Simulation summary

Sr2CoPd3Zn4 in P-4m2 | PET-OMat-S (machine-learned potential) (remark: without LO-TO splitting) | highest-frequency Γ mode without LO–TO splitting 223 cm-1
K3Tl2AuO2Te in #115 | r2SCAN meta-GGA | calculated E_gap 0.85 eV
Hf2SnS4Se2 in P3m1 | r²SCAN+rVV10 | orientationally averaged effective hole mass (harmonic average) 0.339 m₀
Hf4Ni4BiSb3 in #25 | r²SCAN+rVV10 | density of states N(E) averaged over approximately EF ± 0.4 eV 0.553 states/eV per atom | total-energy difference E − E(ordered Fmm2) -0.750 meV atom⁻¹
MgCdAgInS4 in #8 | r2SCAN meta-GGA | a 15.01 Å | unit-cell edge length b 4.097 Å | c 7.109 Å | ρ 4.172 g cm⁻³ | nearest-neighbor distance averaged over all atoms 2.458 Å | interaxial angle β in the conventional cell 117.4 °
Pb2TiBiSe6 in #148, (0001)-plane biaxial strain: -2% | r2SCAN meta-GGA | a 7.178 Å | c 18.88 Å | ρ 6.771 g cm⁻³ | nearest-neighbor distance averaged over all atoms 2.680 Å | smallest first-neighbour distance of titanium 2.561 Å | distance from titanium to the furthest atom in its first coordination sphere 2.561 Å
YLuTa2N4O2 in #42, lattice fixed to that of LaLuTa2N4O2 | LC-ωPBE | calculated minimum vertical band gap 6.767 eV | median energy of optical transitions 11.24 eV
ε-TiO | LAK | density of states N(E) averaged over approximately EF ± 0.2 eV 0.092 states/eV per atom
ZrTi2Si3 in #139 | SevenNet-l3i5 (machine-learned potential) | Hill shear modulus 44.83 GPa | polycrystalline Young's modulus (Hill) 119.2 GPa | elastic constant C11 153.2 GPa | elastic constant C12 101.3 GPa | elastic constant C13 83.79 GPa | elastic constant C33 209.3 GPa
half-Heusler NbIrGe | r2SCAN meta-GGA | elastic constant C44 101.5 GPa | Poisson's ratio (Voigt–Reuss–Hill average) 0.320 | longitudinal sound speed in the polycrystalline material 5.353 km/s | transverse elastic wave velocity in the polycrystal 2.753 km/s | θD^el 351.1 K
Ba2UCrO6 in #123, P4/mmm ordered phase, 33% dissimilar pairs | DFT (PBEsol) | highest spin moment of any atom 2.716 μB | total-energy difference E − E(ordered Fm-3m) 83.85 meV atom⁻¹
CaMnCl4 in #10 | r2SCAN meta-GGA (remark: doubtful: it includes the strain energy of another functional's geometry) | formation energy from the elements -2.14 eV per atom